First-principles data

r2SCAN+D3(BJ) gives a 2D form of Sb2SSeI2 (biaxially strained in plane by +1.5%) an electron affinity of 4.39 eV. HSE predicts that a 2D form of B2PN (-0.8% uniaxial strain along the shortest lattice vector) has an electron affinity of 2.75 eV. revPBE gives a sheet of GeBi2Te4 (+3% biaxial strain in its plane) (remark: doubtful) an electron affinity of 4.65 eV. GGA-PBE gives a 2D form of SnSe an electron affinity of 3.42 eV. HSE predicts that a 2D form of ordered AlSe0.5S0.5 has an electron affinity of 3.78 eV. GGA-PBEsol predicts that a 2D form of ordered Sn0.5Ge0.5Bi2Te4 (biaxially strained in plane by +2.4%) has an electron affinity of 4.66 eV. DFT-LDA gives a sheet of AuHO2 (remark: doubtful) an electron affinity of 4.95 eV. GGA-PBEsol gives a 2D form of Sn2HfS6 an electron affinity of 5.61 eV. revPBE+D3 gives a 2D form of Bi2S3 (in the Bi2Se3 lattice) an electron affinity of 5.54 eV. GGA-PBEsol gives a 2D form of ordered Sn0.5Ge0.5Se (remark: doubtful) an electron affinity of 3.84 eV. HSE06@PBE predicts that a 2D form of InBiSe3 (+1.2% in-plane uniaxial strain perpendicular to the shortest lattice vector) has an electron affinity of 4.92 eV. RPBE predicts that a 2D form of GeSb2SeTe3 (remark: doubtful) has an electron affinity of 4.54 eV.